formula & space group & system & theory & remark & result \\
\hline
L12 Pt$_{3}$Sn & Pm$\bar{3}$m & $\mathrm{Cu_{Sn}}$ center, 25% Cu-doped & DFT (PBEsol) & - & density of states within about 0.4 eV of the Fermi energy 0.688 states/eV per atom \\
ZnGeO$_{3}$ & Pnma & - & hybrid DFT (HSE06) & - & computed max. energy gap near E$_{F}$ 4.005 eV; computed electronic gap between occupied and empty levels 4.005 eV \\
LaFe & R$\bar{3}$m & (11$\bar{2}$0) facet, 3.9-Å-thick slab & hybrid DFT (HSE06) & doubtful: the result may owe much to the strain of another method's geometry & largest atomic spin magnetic moment 2.505 μB \\
CsOsNO$_{3}$ & Pnma & (010) facet, 10.9-Å-thick slab & HISS+SOC & - & ionization energy 8.5 eV \\
Ca$_{2}$CuFeO$_{3}$S & - & (100) slab, ≈8-Å-thick layer & hybrid DFT (HSE06) & - & total magnetic moment per atom 0.6 Bohr magnetons per atom \\
Ca$_{3}$ZrPd$_{4}$ & P4/mmm & - & DFT (PBEsol) & - & volume per atom 20 Å^3/atom \\
Ti$_{8}$C$_{5}$ & R$\bar{3}$m & - & DFT-LDA & doubtful: the average over energy may be far from the value at the Fermi level itself, and can even change the other way & density of states within about 0.4 eV of the Fermi energy 0.528 states/eV per atom \\
ZrIrNiAl & F$\bar{4}$3m & - & PET-OMat-S (machine-learned potential) & - & longitudinal wave speed c$_{L}$ in a polycrystal 4.652 km/s; speed of sound (shear waves, polycrystal) 1.683 km/s; Debye characteristic temperature from elastic data 229.0 K \\